Calculated properties

## Si0.5Ge0.5(100)-(2×1), with one Cl on each dimer atom, surface Si atom (bonded to Cl, Si and 3 Ge; 2.9 Å below the adsorbate-free surface's top heavy atom) beside intact adsorbed pyridine, coverage 0.82 per nm²
r2SCAN on r2SCAN+rVV10 geometries results
remark: one random arrangement of the alloy; a bond of the surface opens
ground-state Bader charge of Si: 0.82 e
final-state Bader charge of Si, including the core-hole charge: -0.38 e

## 4H-SiC [P63mc], B on C's site next to Ga on Si's site, 4H polytype, charge 0, on the C site with 4 Si at 1.89 Å and the Si site with 4 C at 1.89 to 1.90 Å, atom: Si with 3 C at 1.87 to 1.91 Å and 1 B at 1.92 Å, 1.9 Å from the defect
DFT (r2SCAN) results
ground-state Bader charge of Si: 2.65 e
defect-induced change in the Bader charge on silicon: -0.12 e

## silicon (100) surface in the 2×1 reconstruction with one fluorine atom bonded to each dimer atom, surface Si atom (bonded to F and 3 Si, and to N of the adsorbate; 1.1 Å below the adsorbate-free surface's top heavy atom) beside intact adsorbed Sn(NMe2)4, adsorbed at an areal density of 0.85/nm²
r2SCAN on r2SCAN+rVV10 geometries results
remark: at best metastable, as a reacted form is lower
ground-state Bader charge of Si: 1.36 e
final-state Bader charge of Si, including the core-hole charge: 0.28 e